Simulation summary

Formula & Space group & Functional & Result \\
\hline
K₂V₂O₅ & Cc & r²SCAN+U & highest magnetic moment on any atom 0.72 μB; volume magnetization μ_0M 0.16 T; min(E_non-FM) − E_FM 10 meV per magnetic atom \\
RbNa₂LiBe₂F₈ & P3̄m1 & r2SCAN & net magnetic moment μ 0.00 μB/atom \\
Rb₃CuO₂ & P4₂/mnm & r²SCAN+rVV10 & net magnetic moment μ 0.00 μB/atom \\
EuRh₂Be₂ & I4/mmm & PBE & mass density 7.73 g/cm³; energy relative to the most stable decomposition products 36 meV per atom; energy of cohesion 4.65 eV per atom; electronic density of states at the Fermi level N(E_F) 1.31 per eV per atom \\